formula & functional & DOS within ~0.2 eV of E_F [states/eV per atom] & average electron speed at the Fermi level [10⁵ m/s] \\
\hline
Cu3Au-type ScPt3 & rev-vdW-DF2 & 0.710 & 3.840 \\